Calculated properties

r2SCAN run on orthorhombic MnFeZn2 (Cmmm) finished: mean net atomic charge of Mn from Bader analysis = 0.34 e, mean net atomic charge of Fe from Bader analysis = 0.05 e, mean net atomic charge of Zn from Bader analysis = -0.20 e
r2SCAN run on C14 CrBe2 finished: mean net atomic charge of Cr from Bader analysis = 0.08 e
r2SCAN run on tetragonal BaFeRuP2 (I-4m2) finished: mean net atomic charge of Ba from Bader analysis = 1.32 e, mean net atomic charge of Fe from Bader analysis = 0.51 e, mean net atomic charge of Ru from Bader analysis = -0.15 e, mean net atomic charge of P from Bader analysis = -0.84 e
r2SCAN+U+rVV10 run on triclinic CsCuMnBr6 (P1) finished: mean net atomic charge of Cs from Bader analysis = 0.86 e, mean net atomic charge of Cu from Bader analysis = 0.77 e, mean net atomic charge of Mn from Bader analysis = 1.42 e, mean net atomic charge of Br from Bader analysis = -0.51 e
r2SCAN run on rhombohedral La2Mg16Zn (R3m) finished: mean net atomic charge of La from Bader analysis = 1.14 e, mean net atomic charge of Zn from Bader analysis = -1.76 e
r2SCAN run on low-temperature covellite (CuS) finished: mean net atomic charge of Cu from Bader analysis = 0.56 e, mean net atomic charge of S from Bader analysis = -0.56 e
r2SCAN run on orthorhombic Au2MnGe (Pmma) finished: mean net atomic charge of Au from Bader analysis = -0.56 e, mean net atomic charge of Mn from Bader analysis = 0.99 e, mean net atomic charge of Ge from Bader analysis = 0.14 e
r2SCAN+U run on monoclinic CaVF6 (C2/m) finished: mean net atomic charge of Ca from Bader analysis = 1.73 e, mean net atomic charge of V from Bader analysis = 2.48 e, mean net atomic charge of F from Bader analysis = -0.70 e
r2SCAN+U run on orthorhombic Cu3MnO6 (Cmmm) finished: mean net atomic charge of Cu from Bader analysis = 1.35 e, mean net atomic charge of Mn from Bader analysis = 1.87 e, mean net atomic charge of O from Bader analysis = -0.99 e
r2SCAN+rVV10 run on tetragonal Cs2ReI2Br4 (I4/mmm) finished: mean net atomic charge of Cs from Bader analysis = 0.84 e, mean net atomic charge of Re from Bader analysis = 1.33 e, mean net atomic charge of I from Bader analysis = -0.42 e, mean net atomic charge of Br from Bader analysis = -0.54 e
r2SCAN run on orthorhombic TaNiAs (Pnma) finished: mean net atomic charge of Ta from Bader analysis = 1.16 e, mean net atomic charge of Ni from Bader analysis = -0.23 e, mean net atomic charge of As from Bader analysis = -0.92 e
r2SCAN+rVV10 run on rhombohedral TlErSe2 (R-3m) finished: mean net atomic charge of Tl from Bader analysis = 0.58 e, mean net atomic charge of Er from Bader analysis = 1.89 e, mean net atomic charge of Se from Bader analysis = -1.23 e
r2SCAN+rVV10 run on monoclinic Cs2Mg3SnAs4 (Cm) finished: mean net atomic charge of Cs from Bader analysis = 0.73 e, mean net atomic charge of Mg from Bader analysis = 1.58 e, mean net atomic charge of Sn from Bader analysis = 0.69 e, mean net atomic charge of As from Bader analysis = -1.73 e
r2SCAN run on YIrF7 (P21/c) finished: mean net atomic charge of Y from Bader analysis = 2.45 e, mean net atomic charge of Ir from Bader analysis = 2.24 e, mean net atomic charge of F from Bader analysis = -0.67 e
r2SCAN run on cubic LiScNiPb (F-43m) finished: mean net atomic charge of Li from Bader analysis = 0.83 e, mean net atomic charge of Sc from Bader analysis = 1.40 e, mean net atomic charge of Ni from Bader analysis = -1.05 e, mean net atomic charge of Pb from Bader analysis = -1.18 e
r2SCAN run on Nb2CP MAX phase finished: mean net atomic charge of Nb from Bader analysis = 1.56 e, mean net atomic charge of C from Bader analysis = -1.85 e, mean net atomic charge of P from Bader analysis = -1.26 e
r2SCAN+rVV10 run on Cs6Au3I2Br (C2/m) finished: mean net atomic charge of Cs from Bader analysis = 0.80 e, mean net atomic charge of Au from Bader analysis = -0.79 e, mean net atomic charge of I from Bader analysis = -0.80 e, mean net atomic charge of Br from Bader analysis = -0.84 e
r2SCAN run on Rb6CdF8 (Fm-3m) finished: mean net atomic charge of Rb from Bader analysis = 0.89 e, mean net atomic charge of Cd from Bader analysis = 1.46 e, mean net atomic charge of F from Bader analysis = -0.85 e
r2SCAN run on monoclinic Ag3Sb3O6(PO4)2 (P2_1/c) finished: mean net atomic charge of Ag from Bader analysis = 0.74 e, mean net atomic charge of Sb from Bader analysis = 3.17 e, mean net atomic charge of P from Bader analysis = 3.87 e, mean net atomic charge of O from Bader analysis = -1.39 e
r2SCAN run on tetragonal Ca2BeGe2O7 (P-42_1m) finished: mean net atomic charge of Ca from Bader analysis = 1.64 e, mean net atomic charge of Be from Bader analysis = 1.76 e, mean net atomic charge of Ge from Bader analysis = 2.41 e, mean net atomic charge of O from Bader analysis = -1.41 e
r2SCAN run on hexagonal Ta2Mn3Fe (P6_3/mmc) finished: mean net atomic charge of Ta from Bader analysis = 0.75 e, mean net atomic charge of Mn from Bader analysis = -0.30 e, mean net atomic charge of Fe from Bader analysis = -0.60 e
r2SCAN run on tetragonal Nb4CoSi (P4/mcc) finished: mean net atomic charge of Nb from Bader analysis = 0.63 e, mean net atomic charge of Co from Bader analysis = -1.30 e, mean net atomic charge of Si from Bader analysis = -1.23 e
r2SCAN+rVV10 run on monoclinic AuPS2 (Cm) finished: mean net atomic charge of Au from Bader analysis = 0.18 e, mean net atomic charge of P from Bader analysis = 1.15 e, mean net atomic charge of S from Bader analysis = -0.67 e
r2SCAN+rVV10 run on Na3Ba2EuBiSb2 (Amm2) finished: mean net atomic charge of Na from Bader analysis = 0.77 e, mean net atomic charge of Ba from Bader analysis = 1.23 e, mean net atomic charge of Eu from Bader analysis = 1.27 e, mean net atomic charge of Bi from Bader analysis = -2.06 e, mean net atomic charge of Sb from Bader analysis = -1.99 e